Simulation summary

Compound, Symmetry, System, Theory, Remark, Result
bare copper(111), -, "reaction Ru(dmbd)(CO)3 → Ru(dmbd)(CO)2* + CO* (Ru(dmbd)(CO)3 = tricarbonyl(2,3-dimethylbutadiene)ruthenium) at a full inhibitor layer of ethanol (bound by EtOH → C2H5O* + ½ H2; 4.7 per nm²), less one molecule per cell,, 1.48 nm² cell, gas at 10 Pa", transition-state theory on optB88-vdW//r2SCAN+rVV10, "not checked against measurements; an unconfirmed saddle; the inhibitors move aside, over an unknown barrier; the product can fall back, so it assumes a further step that takes 1 s; the top may be a constrained point on the way into the layer; with estimated vibrations", "log₁₀ of the net reaction rate per surface site (s⁻¹) at 150 °C, side reactions ignored -19.4; log₁₀ of the net reaction rate per surface site (s⁻¹) at 250 °C, side reactions ignored -18.9; log₁₀ of the net reaction rate per surface site (s⁻¹) at 350 °C, side reactions ignored -18.5"
monoclinic ZrO2, P21/c, "Ge on Zr's site next to a vacancy of O, charge +2, on the O site with 3 Zr at 2.05 to 2.16 Å", r²SCAN, such values missed their lab check, "initial-state chemical shift of the oxygen 1s binding energy, referenced to the perfect lattice, for the atom with the higher value of 2 distinct kinds lying 3.1 Å from the centre of the defect 0.39 eV; initial-state shift in O 1s core-electron binding energy (ΔCEBE) from its perfect-crystal value, for a single atom 3.2 Å from the defect center 0.36 eV; initial-state O 1s BE shift vs. pristine bulk (one atom at 3.6 Å from the defect center, lower-valued of 2 distinct environments there) 0.49 eV; initial-state chemical shift of the oxygen 1s binding energy, referenced to the perfect lattice, for the atom with the higher value of 2 distinct kinds lying 3.6 Å from the centre of the defect 0.55 eV; initial-state shift in O 1s core-electron binding energy (ΔCEBE) from its perfect-crystal value, for a single atom 3.7 Å from the defect center 0.29 eV; initial-state shift in O 1s core-electron binding energy (ΔCEBE) from its perfect-crystal value, for a single atom 3.9 Å from the defect center 0.42 eV"
"H/Si(110) (1 ML, one H on each top Si)", -, "Hf atom (in Cl3Hf; bonded to 3 Cl, and to Si of the surface) of the adsorbed product of the step Si-H* + HfCl4 → Si-HfCl3* + HCl, coverage 0.80 per nm²", r2SCAN ΔSCF on r2SCAN+rVV10 geometries, not checked against measurements; the product may have lower forms; less sure for a transition metal in a compound, initial-state contribution to the hafnium 4f7/2 chemical shift from hafnium with 4 bonded chlorine neighbours in HfCl₄ vapour -0.42 eV
Ir(CO)(ads) on IrAl(110) with Al/Ir termination, -, -, rev-vdW-DF2, -, adsorbate net charge from Bader charge analysis -1.01 e; change in work function due to adsorption of one adsorbate per 1.02 nm² 0.23 eV; largest harmonic frequency of the adsorbed species 1964 cm-1